First-principles data

1. decomposition of surface-bound RhO2 to surface-bound RhO and oxygen adatom on Rh(100): optB88-vdW//rev-vdW-DF2 (remark: the same calculation in rev-vdW-DF2 missed its lab check) forward activation barrier from the adsorbed reactant 0.45 eV